According to r2SCAN+U, PmMnO3 (Pnma) has a nearest neighbours (Mn–O) of 1.92 Å and a nearest neighbours (Pm–O) of 2.34 Å.
At the r2SCAN+rVV10 level, C22H24N2O6S (P1) shows an electron density of states mass of 14 m_e, an effective density of conduction states at 300 K of 1.4e+21 per cm³, a distance to the next conduction band of 1.41 eV, a hole mass of 25 m_e, a hole density of states mass of 16 m_e and an effective density of valence states at 300 K of 1.6e+21 per cm³.